* Pd2ZnIn (Fm-3m): DFT-PBEsol volume per atom 15.5 Å3/atom
* Mg3Nb6O11 (P-3m1), Br(O) (next to 1 Mg and 3 Nb), 1 in 22: optB86b-vdW (remark: doubtful: it includes the strain energy of another functional's geometry) substitutional energy 3.71 eV
* Au3KNa2P2 (R-3m): SG4 volume per atom 22.6 Å3/atom
* Sb2Sr2Te (I4/mmm), (101) slab, 8.3 Å film: HISS conduction band minimum below the vacuum level 2.29 eV
* C2SiTi (P-4m2), H(i)^×, 32-atom cell: DFT-r2SCAN largest displacement of a host atom 0.168 Å
* AgCuOTe (P4/nmm), (100) slab, 5.6 Å film: DFT (LDA) (remark: doubtful: it includes the strain energy of another functional's geometry) surface energy γ 0.71 J/m²
* AlBiO3, (001)-oriented film, about 10 Å thick (on the ordered crystal's own axes), with La for the outermost Bi: DFT (LDA) conduction band minimum below the vacuum level 2.79 eV
* Ga2IrSr2 (C2/m), (010) slab, 8.7 Å film: HISS work function 3.03 eV
* Co2Ni2Cu (P-3m1): EAM (force field) volume per atom 11.2 Å3/atom
* Mo8NbW3 (Cmmm), (010) slab, 14.1 Å film: PET-OMAD-S (machine-learned potential) surface energy γ 3.77 J/m²
* CsCl-type YbZn, Au(Zn), 1 in 16: DFT-PBEsol substitutional energy -1.06 eV
* WRh2Co, (100) film, about 8 Å thick ({0001} on the underlying hexagonal axes), with Cu for the outermost Co: HISS theoretical bandgap 0.00 eV
* As2BaCaCd (Cmc2_1), (100) slab, 6.6 Å film: HISS E_vac − E_VBM 4.13 eV
* F6KMnV (P312), (11-20) slab, 5.5 Å film: DFT-HSE06 E_vac − E_VBM 6.32 eV
* chalcopyrite CuAlS2 (I-42d), Mo substituting for Al, 1 in 8: DD-r²SCANH theoretical largest spacing between adjacent energy levels near the Fermi level 1.712 eV, theoretical energy gap between occupied and unoccupied states 1.712 eV, net μ_spin per cell 1 Bohr magnetons, maximum atom-resolved spin moment 0.698 Bohr magnetons; vs observed: undoped CuAlS2 (chalcopyrite, I-42d): band gap = 3.49 eV (direct)
* Hf2O6Ti (P4_2/mnm): DFT-PBEsol direction-averaged hole mass mh (harmonic mean) 2.207 mₑ, Voigt–Reuss–Hill shear modulus 105.8 GPa, Young's modulus (Voigt–Reuss–Hill average) 274.3 GPa, elastic stiffness coefficient c11 280.3 GPa, elastic stiffness coefficient c12 195.7 GPa
* CuMgZr4 (P4/mmm), (101) slab, 12.1 Å film: HISS work function 3.19 eV
* B1 AmP, (001) slab, 16.8 Å film: DFT-PBEsol mean nearest-neighbor separation 2.796 Å, film thickness measured between the outermost atomic centers 14.02 Å, shortest nearest-neighbor distance 2.784 Å
* AsS (P2_12_12_1), O(S) (site 1 of 2), 1 in 16: TM (remark: doubtful: it includes the strain energy of another functional's geometry) substitutional energy -1.28 eV
* MgMnP (P4/nmm), (100) surface, 7.4 Å film: DFT-HSE06 work function 4.14 eV
* Te6TiZr2 (C2/m): r²SCAN+rVV10 ΔHf -0.97 eV atom⁻¹
* Al2As4BIn (R3m), (11-20) slab, 3.9 Å film: DFT-HSE06 conduction band minimum below the vacuum level 3.47 eV
* Ti4In (Immm), (010) surface, 7.8 Å film: DFT (LDA) (remark: doubtful: it includes the strain energy of another functional's geometry) surface energy γ 2.12 J/m²
* La3Pd4Zn4 (C2/m), Li(Pd) (next to 3 La and 6 Zn), 1 in 12: DFT-HSE06 electronic DOS in a window of about ±0.4 eV centered on the Fermi energy 0.468 states/eV per atom